r²SCAN predicts that LaAuCu2 (R3m, no. 160) has a lattice parameter a of 4.314 Å, a lattice constant c of 15.07 Å, a ρ_calc of 9.492 g/cm^3, a mean nearest-neighbor separation of 2.687 Å and a closest atom–atom distance of 2.502 Å.